Calculated properties

gaseous FeCpCl(CO)2⁺, doublet, cation of: dicarbonylchloro(cyclopentadienyl)iron; ωB97X-D3(BJ); θ_max(C–Fe–Cp) 125 degrees; Cl–Fe–Cp bond angle 126 degrees